First-principles data

## bare anatase TiO2(101), F atom (bonded to Si; one of 2 alike) of intact adsorbed SiF4, coverage 0.86 per nm²
r2SCAN ΔSCF on r2SCAN+rVV10 geometries results
remark: not checked against measurements; at best metastable, as a reacted form is lower
core-level F 1s binding-energy shift (relative to F bonded to Si in gaseous SiF4): -3.04 eV
initial-state part of the F 1s shift (relative to F bonded to Si in gaseous SiF4): -1.50 eV
final-state (screening) part of the F 1s shift (relative to F bonded to Si in gaseous SiF4): -1.54 eV

## clean GaN(10-10), F atom (bonded to W, and to Ga of the surface; F-W 2.17 Å, F-surface Ga 1.92 Å) of intact adsorbed WF6, adsorbate coverage of 1.01 per nm²
PBEsol ΔSCF on r2SCAN+rVV10 geometries results
remark: not checked against measurements; partly dissociated, with a bond stretched by over 18%
core-level F 1s binding-energy shift (relative to F bonded to W in gaseous WF6): -3.33 eV

## fluorinated bixbyite Y2O3(111), with 3.1 bridging F per nm², F atom (in C5HF6O2; bonded to C, and to Y of the surface) of reacted hexafluoroacetylacetone (enol) (split into C5HF6O2 (on Y) and H (on O)), coverage 0.52 per nm²
HSE06 ΔSCF on r2SCAN+rVV10 geometries results
remark: not checked against measurements; other products may be lower
core-level F 1s binding-energy shift (relative to F bonded to C in gaseous Hhfac, F-C 1.35 Å): -1.14 eV

## monoclinic ZrO2(-111) hydroxylated to 4.5 bridged OH groups/nm², F atom (bonded to H, and to Zr of the surface; donating an H bond to O) of intact adsorbed HF, adsorbate coverage of 0.75 per nm²
HSE06 ΔSCF on r2SCAN+rVV10 geometries results
remark: not checked against measurements; at best metastable, as a reacted form is lower
core-level F 1s binding-energy shift (relative to F bonded to H in gaseous HF): -4.12 eV

## aminated m-HfO2(001) with 3.8 bridging NH2/nm² and 3.8 bridging OH/nm², F atom (bonded to 2 Hf of the surface) of reacted MoF6 (split into F5Mo (on O) and F (on Hf)), adsorbate coverage of 0.95 per nm²
r2SCAN ΔSCF on r2SCAN+rVV10 geometries results
remark: not checked against measurements; the surface is metastable, as it has a lower form; other products may be lower
core-level F 1s binding-energy shift (relative to F bonded to Mo in gaseous MoF6): -3.63 eV
initial-state part of the F 1s shift (relative to F bonded to Mo in gaseous MoF6): -2.67 eV
final-state (screening) part of the F 1s shift (relative to F bonded to Mo in gaseous MoF6): -0.96 eV

## Cu(111) (clean surface), F atom (bonded to Si; one of 2 alike) of intact adsorbed SiF2, adsorbate coverage of 1.14 per nm²
r2SCAN ΔSCF on r2SCAN+rVV10 geometries results
remark: not checked against measurements
core-level F 1s binding-energy shift (relative to F bonded to Si in gaseous SiF2, after adding the adsorbate-free surface's work function): -2.85 eV
initial-state part of the F 1s shift (relative to F bonded to Si in gaseous SiF2, after adding the adsorbate-free surface's work function): -0.06 eV
final-state (screening) part of the F 1s shift (relative to F bonded to Si in gaseous SiF2, after adding the adsorbate-free surface's work function): -2.79 eV

## NH2/NH3-terminated AlN(0001) (3:1, one adsorbate on each top Al atom), F atom (in C5HF6O2, which has no bond to the surface; bonded to C; one of 6 alike) of reacted hexafluoroacetylacetone (enol) (split into C5HF6O2 (with no bond to the surface) and H (on N)), adsorbate coverage of 1.00 per nm²
r2SCAN ΔSCF on r2SCAN+rVV10 geometries results
remark: not checked against measurements; the slab has an unscreened polarization field; other products may be lower
core-level F 1s binding-energy shift (relative to F bonded to C in gaseous Hhfac, a mean over 6 such atoms): -2.63 eV
initial-state part of the F 1s shift (relative to F bonded to C in gaseous Hhfac, a mean over 6 such atoms): -1.78 eV
final-state (screening) part of the F 1s shift (relative to F bonded to C in gaseous Hhfac, a mean over 6 such atoms): -0.85 eV

## (101)-oriented α-cristobalite SiO2 with 4.9 × 10¹⁴ surface Si-CH3 groups/cm², F atom (in C4F6; bonded to C; F-C 1.37 Å; one of 3 alike) of reacted hexafluorobutadiene (turned into C5H3F6 (with CH3 from the slab, on Si)), adsorbate coverage of 0.61 per nm²
r2SCAN ΔSCF on r2SCAN+rVV10 geometries results
remark: not checked against measurements; other products may be lower
core-level F 1s binding-energy shift (relative to F bonded to C in gaseous C4F6, a mean over 6 such atoms): -2.37 eV
initial-state part of the F 1s shift (relative to F bonded to C in gaseous C4F6, a mean over 6 such atoms): -1.53 eV
final-state (screening) part of the F 1s shift (relative to F bonded to C in gaseous C4F6, a mean over 6 such atoms): -0.84 eV